Simulation summary

## Al3P2As in No. 156, biaxial ε∥ = -0.8%, (0001) plane
r2SCAN results
theoretical minimum direct energy gap: 2.874 eV

## Sn2CO6 in C222, at 6 GPa
HSE06@PBE results
theoretical minimum direct energy gap: 3.393 eV

## InGaScAlO6 in No. 8
r²SCANh results
theoretical minimum direct energy gap: 4.039 eV

## SbOBr, 2D sheet
HSE06 results
theoretical minimum direct energy gap: 3.776 eV

## Al3As2Sb in Pm
PBE+D3(BJ) results
theoretical minimum direct energy gap: 0.895 eV

## GeSiO4 in No. 173, 12 GPa
GW (G0W0 from PBE) results
theoretical minimum direct energy gap: 7.704 eV

## Mg4TiSiO8 in No. 216
PBEsol results
theoretical minimum direct energy gap: 4.650 eV

## wurtzite AlN in P63mc, +2.4% biaxial strain in the (0001) plane
HSE06@PBE results
theoretical minimum direct energy gap: 5.017 eV
experiment: unstrained AlN (wurtzite, P63mc): band gap = 6.2 eV (300 K, direct)

## CdSnO2 in P4/nmm, at 1 GPa
HSEsol results
theoretical minimum direct energy gap: 1.903 eV

## orthorhombic SiSe2 in Ibam
GW (G0W0 from PBE) results
theoretical minimum direct energy gap: 3.112 eV

## ZnS in No. 186
PBEsol results
theoretical minimum direct energy gap: 2.094 eV
experiment: ZnS (sphalerite, F-43m): band gap = 3.8 eV (p-type)

## Cd3Hg3Be5ZnS12 in No. 157, biaxial ε∥ = -4.5%, (0001) plane
HSE06@PBE results
theoretical minimum direct energy gap: 1.317 eV

## Bi2S3, 2D sheet, biaxially strained in plane by -1%
HSE06 results
theoretical minimum direct energy gap: 2.361 eV

## wurtzite AlSb in P63mc, +2.4% biaxial strain in the (0001) plane
HSE06@PBE results
theoretical minimum direct energy gap: 1.066 eV
experiment: unstrained AlSb (F-43m): smallest direct gap = 2.22 eV (300 K, optical)

## KCdSb in No. 129
r2SCAN results
remark: doubtful: the gap is so narrow that the bands may be crossed or inverted
theoretical minimum direct energy gap: 0.020 eV

## Sc2GaAlO6 in No. 146
PBE results
theoretical minimum direct energy gap: 4.495 eV

## ZnCd3S4 in No. 215
PBE+D3 results
theoretical minimum direct energy gap: 1.296 eV

## ScTaO4 in No. 30
PBEsol results
theoretical minimum direct energy gap: 3.606 eV

## antifluorite K2S
LDA results
theoretical minimum direct energy gap: 2.607 eV

## Ge5Si3 in No. 156
HSEsol results
theoretical minimum direct energy gap: 0.965 eV

## SnSiO4 in P2, +1.6% biaxial strain in the (100) plane, other dimensions held
PBE+D3(BJ) results
theoretical minimum direct energy gap: 2.106 eV

## Ba2STe in No. 166, biaxial ε∥ = +1.5%, (0001) plane
WC results
theoretical minimum direct energy gap: 1.944 eV

## BaS2 in No. 65
PBE+D3 results
theoretical minimum direct energy gap: 1.438 eV

## HfSn3O8 in No. 12
HSE03 results
theoretical minimum direct energy gap: 3.119 eV

## AgCuHgI4 in No. 16
HSEsol results
theoretical minimum direct energy gap: 1.576 eV

## MgCdTe2 in P3m1
optB88-vdW results
theoretical minimum direct energy gap: 1.291 eV

## Ge2Si in No. 156, uniaxial [11-20] strain of -0.75%
HSE06@PBE results
theoretical minimum direct energy gap: 1.139 eV

## δ-MgB2H8, biaxial ε∥ = +1%, (100) plane
r2SCAN results
theoretical minimum direct energy gap: 5.865 eV

## BaI2 in No. 62
HSE06@PBE results
theoretical minimum direct energy gap: 4.112 eV

## SrCaZr2O6 in No. 123
PW91 results
theoretical minimum direct energy gap: 3.285 eV

## beta-SiC, ε_biax = +1% in the (001) plane, all other strains zero
HSE06@PBE results
theoretical minimum direct energy gap: 5.704 eV
experiment: unstrained SiC (cubic, F-43m): smallest direct gap = 6.0 eV (300 K)

## Hf2ZrS2Se4 in No. 8
PBEsol results
theoretical minimum direct energy gap: 0.688 eV